First-principles data

| compound | space group | system | method | remark | result |
|---|---|---|---|---|---|
| clean NiSi(010) (Pnma setting, b the shortest axis) | - | C atom (bonded to N and 3 C; one of 2 alike) of intact adsorbed W(NtBu)2(NMe2)2, coverage 0.44 × 10¹⁴ cm⁻² | r2SCAN ΔSCF on r2SCAN+rVV10 geometries | its lab check passed, but had no case like this; the thin slab distorts; the surface is metastable, as it has a lower form; partly dissociated, with a bond stretched by over 18% | core-level C 1s binding energy (from the Fermi level, calibrated to one measured line) 286.15 eV |
| Cl-covered Si<sub>0.5</sub>Ge<sub>0.5</sub>(100)(2×1) (two Cl per dimer, one on each atom) | - | one impact of a neutral 50 eV Kr atom, normal-incidence trajectory, lateral offset 0.53 Å from Cl (2.0 Å above top) and 1.22 Å from Ge (at top), T = 0 K, depths from the top host atom (positive into the slab) | r2SCAN molecular dynamics | one trajectory, not a mean | gain in potential energy (at 35.6 fs) 22.01 eV; gain in potential energy (at 48.1 fs) 5.60 eV; gain in potential energy (at 110 fs) 23.81 eV; gain in potential energy (at 201.1 fs) 26.72 eV; gain in potential energy (at 297.1 fs) 19.05 eV; gain in potential energy (at 417.1 fs) 19.14 eV |
| amorphous In-Ga-Zn oxide (In:Ga:Zn = 2:1:3) | - | In atom (bonded to 5 O; 3.08 Å from the defect) (the lower in coupling of 2 such) at an O vacancy with one H 3.6 Å away (charge -1; as H on metal; the missing O was bonded to 1 In, 2 Ga and 1 Zn; the metals nearest to the vacant site are Ga at 1.3 Å, In at 1.7 Å, Zn at 2.7 Å, Ga at 3.1 Å and Zn at 3.3 Å) | LAK on r2SCAN geometries | such values missed their lab check, which had only other elements; a learned potential made the glass; metals trap two of the electrons, and in HSE06 such forms are almost never as stable as charge +1 | quadrupole coupling C_Q of ¹¹⁵In -257 MHz |
| Se-substituted AlN (P63mc, N-site dopant fraction 1.39%, dopant density 6.7×10²⁰ cm⁻³) | - | neutral dopants in periodic images, cell of undoped host at r2SCAN, C<sub>s</sub>, no SOC | r²SCAN | not checked against measurements | shift on doping of the lowest level into which the conduction band edge splits (majority spin) -1.068 eV; spectral weight of the lowest level into which the conduction band edge splits (majority spin) 12 %; shift on doping of the second-lowest level into which the conduction band edge splits (majority spin) 0.095 eV; spectral weight of the second-lowest level into which the conduction band edge splits (majority spin) 83 % |
| HfN | Fm-3m, #225 | (110)[1-10] shear loading, all other σ<sub>ij</sub> = 0 | PBEsol | - | true shear stress (at 1.4% shear strain) 3.84 GPa; true shear stress (at 3.5% shear strain) 9.32 GPa; true shear stress (at 7% shear strain) 17.5 GPa |
| gas-phase abstraction Si(CH3)3(N(CH3)2) + NH2 → Si(CH2)(CH3)2(N(CH3)2) + NH3 | - | - | ωB97X-D3(BJ) | - | C-H distance (reacting bond in the first reactant) 1.10 Å; C-H Mayer bond order (reacting bond in the first reactant) 0.92; Hirshfeld charge on the C at the reaction site in the first reactant -0.24 e |
| interstitial O near the interface of amorphous Al2O3 on monolayer MoS2 | - | 2.1 Å into the amorphous Al2O3 from interface 1, bonded to 1 Al + 1 O at charge +2, bonded to 2 Al + 1 H at charge -2 | HISS | one site in one model; includes a wider rearrangement of the stack; not converged with the cell's size; an unsure charge correction; its depth differs with its charge; the same calculation in HSE06 missed its lab check | effective correlation energy U (charge +1) -1.26 eV |
| rutile SnO<sub>2</sub> | - | Al<sub>Sn</sub>–F<sub>O</sub> center, charge +1, spin 1/2, about Cs symmetry, nucleus: O with 1 Al at 1.93 Å and 2 Sn at 2.09 to 2.11 Å, 2.66 Å from the atom with the most spin, mean of 2 alike | HSE06 | - | isotropic ¹⁷O hyperfine coupling a -8.16 MHz; axial ¹⁷O hyperfine coupling b (A∥ = a + 2b) -8.63 MHz; quadrupole coupling eQVzz/h of ¹⁷O 5.88 MHz; field-gradient asymmetry η 0.10; net spin on the atom (in its Voronoi cell) 0.048 electrons; net s spin on the atom (in its PAW sphere) 0.001 electrons |